DFT results

compound & space group & functional & density of states within about 0.4 eV of the Fermi level [states/eV per atom] \\
\hline
Te$_2$MoO$_9$ & P4/mmm, No. 123 & GGA-PBEsol & 0.173 \\